Q: What does r2SCAN+rVV10 give for Ru15CaC64O64 (space group C2/m)?
A: The crystallographic density Dx is 2.51 g/cm3, the energy above the lowest-energy combination of other phases is 281 meV/atom and the energy of cohesion is 6.09 eV atom⁻¹.